Simulation summary

Crystal  Case  Theory  Remark  r_min(B–Be), charge state q = -1 [Å]  Δr(B) from the lattice site, q = -1 [Å]  r_min(B–Be), charge state q = -2 [Å]  Δr(B) from the lattice site, q = -2 [Å]  r_min(B–Be), charge state q = -3 [Å]  Δr(B) from the lattice site, q = -3 [Å]
wurtzite BeO  B substitutional on O  DD-RSH-CAM  this charge state isn't settled  1.77  0.01  1.74  0.07  1.70  0.22